Simulation summary

1. titanium monosilicide, thin (010)-oriented layer, ≈8-Å-thick layer: GGA-PBE a-axis length 3.644 Å, b-axis lattice constant 3.802 Å, mean nearest-neighbor separation 2.634 Å, separation of the outermost nuclei along the surface normal 6.283 Å
2. tetragonal ordered ZnS0.5Se0.5 [P-4m2], point defect P_Se, (001)-oriented, in-plane biaxial strain of -0.8%, 1 of 8 sites doped: PBE+D3 (remark: doubtful: it includes the strain energy of another functional's geometry) substitution energy E_sub 1.8 eV
3. orthorhombic BST50 [Imm2]: GGA-PBE a-axis length 5.694 Å, b-axis lattice constant 7.924 Å, c-axis length 5.732 Å
4. monoclinic ordered InSe0.75S0.25 [C2/m], nanosheet, 2 layers thick: HSE06@PBE EA 4.3 eV
5. half-Heusler ScAuSn [F-43m], point defect Sb_Sn, 1 of 8 replaced: GGA-PBE calculated occupied-unoccupied gap 0.000 eV, calculated maximum gap around the Fermi energy 0.222 eV
6. monoclinic InAl5 [C2/m]: GGA-PBE cell volume per atom 18 Å³/atom
7. TiSiC2 [R3m], Zr substituting for Ti, under -1% of biaxial strain in the (0001) plane (on the ordered crystal's own axes), 1 in 16: GGA-PBE (remark: doubtful: it includes the strain energy of another functional's geometry) substitution energy E_sub 0.6 eV
8. t-zirconia, (100) slab, t_film = 14.3 Å: GGA-PBE ionization potential 5.7 eV
9. orthorhombic iron diantimonide [Pnnm], (010) slab, t_film = 6.5 Å: WC density of electronic states g(E) within roughly 0.2 eV on either side of the Fermi level 1.025 states/eV per atom, degree of spin polarisation around E_F -51.93 %, max. atomic spin moment m_s 1.670 μB
10. Mg2AlIn [P2/m]: rev-vdW-DF2 calculated bandgap energy 0.0 eV
11. 3R-molybdenum disulfide [R3m]: HSE06@PBE calculated bandgap energy 1.2 eV
12. monoclinic Sn2Si4C5Ge [Cm], neutral point defect V_C (site 4 of 5), 36-atom cell, μ_i = μ_i(pure element): LDA (remark: doubtful: it includes the strain energy of another functional's geometry) E_f 1.2 eV
13. WPt2 [Immm], Nb substituting for W, 1 in 9: r²SCAN density of electronic states g(E) within roughly 0.4 eV on either side of the Fermi level 0.491 states/eV per atom
14. tetragonal Ti2AuCuSi4 [P-4m2], point defect Ta_Ti, 1 of 8 replaced: GGA-PBE density of electronic states g(E) within roughly 0.4 eV on either side of the Fermi level 0.400 states/eV per atom
15. rhombohedral ZrVC2 [R-3m]: GGA-PBE (remark: doubtful: it includes the strain energy of another functional's geometry) E_f -0.6 eV per atom
16. orthorhombic ordered W0.5Mo0.5O3 [Amm2], nanosheet, number of layers: 1: LDA (remark: doubtful: the gap is so narrow that the bands may be crossed or inverted) calculated minimum direct band gap 0.869 eV
17. rhombohedral BaSrNBr [R3m], point defect C_N, 1 of 7 replaced: PBE0 calculated occupied-unoccupied gap 2.255 eV, net spin magnetisation per cell 1 μB, max. atomic spin moment m_s 0.626 μB
18. trigonal Co2Pd [P-3m1], (11-20) slab, t_film = 3.9 Å: GGA-PBE net magnetic moment μ 1.4 μB per atom
19. clinocervantite (antimony tetroxide), (001) slab, t_film = 9.1 Å: SevenNet-l3i5 (machine-learned potential) γ_surf 0.9 J/m²
20. monoclinic NiFe [C2/m], (100) slab, t_film = 12.4 Å: GGA-PBE mean nearest-neighbor separation 2.480 Å, slab thickness d between the centres of the outermost atoms 10.29 Å, shortest nearest-neighbor distance 2.459 Å
21. tetragonal B2AsSb [P-4m2]: GGA-PBE a-axis length 3.568 Å, c-axis length 5.070 Å
22. orthorhombic zirconium disilicide [Cmcm], (001) slab, t_film = 3.7 Å: AM05 (remark: doubtful: it includes the strain energy of another functional's geometry) γ_surf 1.8 J/m²
23. trigonal Mg3Cd3TeS5 [P31m]: GGA-PBE ρ 3.711 g/cc, mean nearest-neighbor separation 2.534 Å, a-axis length 7.273 Å, c-axis length 6.819 Å, mean separation ⟨d⟩ between sulfur and its 4 closest neighbors 2.529 Å, mean separation ⟨d⟩ between tellurium and its 4 closest neighbors 2.804 Å
24. tetragonal Sr2CuO2I2 [I4/mmm], nanosheet, 2 layers thick: PBE+D3(BJ) work function Φ 5.9 eV
25. monoclinic NbVO5 [Cm], (010) slab, t_film = 9.3 Å: RPBE EA 4.8 eV
26. beta-lead(II) oxide [Pbcm], nanosheet, 2 layers thick: r²SCAN harmonic average of the effective mass of holes over crystal directions 2.007 m0
27. tetragonal InGaTe5 [I-4]: r²SCAN E_f -0.3 eV per atom
28. monoclinic ordered MoSe0.5S1.5 [Cm], nanosheet, number of layers: 1: MACE-MPA-0+D3(BJ) (machine-learned potential) cleaving energy 0.6 J/m²
29. Ca3Cu2O4Cl2 [I4/mmm], (101) surface, 11.4 Å film: GGA-PBE γ_surf 0.7 J/m²
30. trigonal WSiC2 [P3m1], point defect Sb_W (site 1 of 2), 1 of 8 replaced: GGA-PBE (remark: doubtful: it includes the strain energy of another functional's geometry) substitution energy E_sub 2.9 eV
31. rhombohedral ordered InP0.5Sb0.5 [R3m], (11-20) slab, t_film = 4.4 Å: PW91 EA 3.5 eV
32. tetragonal Ta4N4Se3S [I4mm]: GGA-PBEsol B_0 204 GPa